baddeleyite-type HfO<sub>2</sub>, Rh<sub>Hf</sub> defect, M<sub>tot</sub> = 1 μ_B at q = -2, M<sub>tot</sub> = 0 μ_B at q = -3, metastable state at q = -2 by r2SCAN meta-GGA (remark: such barriers missed their lab check, and real ones can be far lower) → height of the crossing point above the initial-state minimum in the configuration coordinate diagram, electron capture at q = -2 0.05 eV, activation barrier for capture of an electron at charge -2, Marcus model 0.04 eV
β-Ga<sub>2</sub>O<sub>3</sub>, C<sub>O</sub> defect, O site with Ga coordination number 3 and average bond distance 1.91 Å, supercell moment 0 μB for charge +4, 1 μB for charge +3, metastable atomic arrangement for charge +4 by r2SCAN meta-GGA (remark: it has rearranged away from the named sites; one charge is never the lowest (negative U); an unsure charge correction; from an extrapolated curve; such barriers missed their lab check, and real ones can be far lower) → height of the crossing point above the initial-state minimum in the configuration coordinate diagram, electron capture at q = +4 0.02 eV, activation barrier for capture of an electron at charge +4, Marcus model 0.02 eV